With PET-OMat-S (machine-learned potential), we obtain for α-CuGaO$_{2}$ a lowest optical phonon at the zone centre (negative if imaginary) of 122.6 cm⁻¹.

Calculations on zinc-blende AlAs in F-43m (+1% biaxial strain in the (111) plane) with GGA-PBEsol yield an energy relative to the unstrained cell of 2.159 meV/atom and a mean in-plane stress, positive in tension of 1.533 GPa.

Calculations on Y2Fe4Si3Ge in Amm2 with GAM yield a volume of 14.5 Å³/atom.

With WC, we obtain for Na$_{2}$AlGaTe$_{4}$ in I$\bar{4}$2m a lowest optical phonon at the zone centre (negative if imaginary) of 65.13 cm⁻¹.

Calculations on α-BeO (-2% biaxial strain in the (10-10) plane) with DFT-LDA yield a lowest optical phonon at the zone centre (negative if imaginary) of 329.8 cm⁻¹, a mean electronic relative permittivity of 3.096 and a long-wavelength refractive index (mean over directions) of 1.760. In experiments on unstrained BeO (P63mc), the electronic permittivity is 3 (optical dielectric constant). In experiments on unstrained BeO (hexagonal, P63mc), the refractive index is 1.719 (293 K).

Calculations on Bi$_{2}$S$_{2}$Se in Immm with optB88-vdW yield an energy of formation of -0.41 eV/atom.

With r²SCAN, we obtain for BaSc$_{2}$Ag$_{3}$ in P4/mmm an energy of formation of -0.21 eV/atom.

Calculations on CaAg$_{2}$Te$_{2}$ in P$\bar{3}$m1 with DFT-LDA (remark: doubtful) yield a mean electronic relative permittivity of 10.34 and a long-wavelength refractive index (mean over directions) of 3.216.

Calculations on MgZnSe$_{2}$ in R3m with SevenNet-l3i5 (machine-learned potential) yield a lowest optical phonon at the zone centre (negative if imaginary) of 47.95 cm⁻¹.

Calculations on LiCo$_{2}$Ge in I4/mmm with WC yield a density of states within about 0.4 eV of the Fermi level of 0.869 states/eV per atom.

Calculations on NaCa2SbO in P4/mmm with PET-OMAD-S+D3(BJ) (machine-learned potential) yield a volume of 19.7 Å³/atom.

With r²SCAN, we obtain for MoCl$_{3}$ in R$\bar{3}$c (remark: not the ground state; doubtful: two programs disagree under PBEsol) a largest spin moment on one atom of 2.316 μB.